| Formula | Symmetry | Case | Theory | Mean outward relaxation of the nearest neighbours around the defect [Å] | Maximum host-atom displacement Δr_max [Å] |
|---|---|---|---|---|---|
| LiPd2Sn | Fm-3m | neutral Sn-on-Li antisite, 32-atom cell | r2SCAN | -0.016 | 0.098 |
| Mg2SnSiN4 | I-4 | neutral Si vacancy, 32-atom cell | PBE | 0.374 | 0.378 |